Task: estimate the r2SCAN meta-GGA result for Y replacing Sc (5-fold site) in Sc$_{2}$Zn$_{2}$O$_{5}$ [R3m, rhombohedral] (1 out of 8).
Answer: lattice parameter a 3.372 Å, c-axis length 34.16 Å, ⟨d⟩ from the doped site to its 5 NNs 2.130 Å and relative variation of the volume per atom 2.123 %

Q: What does r2SCAN meta-GGA give for the (100) surface of Ba$_{2}$TiSe$_{4}$ [I4/mmm, tetragonal] (9.8 Å slab)?
A: The IP is 4.41 eV.

Task: estimate the PET-OMAD-S (machine-learned potential) result for a neutral Cu-site vacancy in Rh$_{3}$CuAl$_{4}$ [Pmmm, orthorhombic] (32-atom supercell, referenced to the pure elements).
Answer: E$_{f}$ 0.37 eV

Task: estimate the MACE-MPA-0 (machine-learned potential) result for neutral interstitial O in Pt$_{5}$Cu [P4/mmm, tetragonal] (Pt-rich environment, 24 atoms per supercell).
Answer: E$_{f}$ 1.34 eV

Task: estimate the B1WC result for Cs2SnBr2I2 [I4/mmm].
Answer: calculated energy gap 1.88 eV

Task: estimate the DFT-LDA result for Sn replacing Si in YAu$_{2}$Si$_{2}$ [I4/mmm, tetragonal] (1 out of 10) (remark: doubtful: it includes the strain energy of another functional's geometry).
Answer: energy of substitution 0.68 eV

Q: What does r2SCAN meta-GGA give for Ti substituting for Zr (8-fold site) in Zr5Ir3 [P63/mcm] (1 in 20)?
A: The density of states within about 0.4 eV of the Fermi energy is 0.829 states/eV per atom.

Task: estimate the DFT (PBEsol) result for the (100) surface of Y2Pt2Sn [P4/mbm] (7.6 Å film).
Answer: workfunction 3.44 eV